Simulation summary

| formula | case | functional | remark | log10 of the net rate per site in s⁻¹, ignoring competing reactions (150 °C) | log10 of the net rate per site in s⁻¹, ignoring competing reactions (250 °C) | log10 of the net rate per site in s⁻¹, ignoring competing reactions (350 °C) | log10 of the net rate per site in s⁻¹, ignoring competing reactions (450 °C) |
|---|---|---|---|---|---|---|---|
| methylated amorphous SiO₂ with 2.8 Si-CH₃/nm² and 1.4 OH/nm² (model of SiOCH) | reaction SiMe3(NHSiMe3) → hmds* + H* (by N-H scission, opening one of the surface's Si-O bonds; SiMe3(NHSiMe3) = hexamethyldisilazane), 1.45 nm² periodic slab, gas held at 10 Pa | transition-state theory on HSE06-D3(BJ)//r²SCAN+rVV10 | r2SCAN+rVV10 missed its lab check on sticking probabilities; a higher saddle may lie on the way; one patch of a glass that a learned potential made; the product can fall back, so it assumes a further step that takes 1 s; the saddle may be that of another motion; the slab may have a lower form; with estimated vibrations | -27.3 | -25.1 | -23.7 | -22.7 |